First-principles data

Formula, Space group, Functional, Result
Na2TiGeS5, #36, HSE06, calculated E_gap 2.1 eV
strontium ytterbium americium oxide Sr2YbAmO6, #14, r²SCAN, first-neighbor distance r(Am–O) 2.13 Å; first-neighbor distance r(Yb–O) 2.21 Å; first-neighbor distance r(Sr–O) 2.51 Å
HgC4N3H5Cl2, #11, r2SCAN+rVV10, ΔEf -0.2 eV/atom
Ra(OH)2·H2O, #26, HSE06, calculated E_gap 5.5 eV
Hf5ZrRu6 intermetallic, #65, r²SCAN, ε2 at 3 eV excluding the intraband (Drude) term 18; ε2 at 5 eV excluding the intraband (Drude) term 16
MnO2, P42/m, r2SCAN+U, effective hole mass parallel to the ab plane 5.3 m0; hole eff. mass (c direction) 4.7 m0
Sc2Ni4Al3 intermetallic, #64, r²SCAN, ε2 at 0.5 eV excluding the intraband (Drude) term 90; ε2 at 0.75 eV excluding the intraband (Drude) term 62; ε2 at 1 eV excluding the intraband (Drude) term 37; ε2 at 1.25 eV excluding the intraband (Drude) term 23; ε2 at 1.5 eV excluding the intraband (Drude) term 21; ε2 at 2 eV excluding the intraband (Drude) term 17
potassium cerium palladium sulfide K2CePd3S6, #69, HSE06, calculated E_gap 1.7 eV
Ba3Ru2O7, I4/mmm, r²SCAN, R(450 nm) 22 %; R(550 nm) 16 %; R(633 nm) 11 %; R(650 nm) 10 %
Hf2ZrTaCo8, R3m, r²SCAN, ρλ product along the least favorable axis 25.0 ×10⁻¹⁶ Ω m²; current spin polarization 32 %
C6H4BF3O2 (trifluorophenylboronic acid), #2, HSE06, calculated minimum direct band gap 4.88 eV; calculated SOC-corrected band gap 4.59 eV
gallium protactinium sulfide GaPaS4, #141, HSE06, "calculated minimum direct band gap 1.85 eV; calculated SOC-corrected band gap 1.79 eV; calculated direct gap Eg,dir with spin-orbit coupling included 1.79 eV"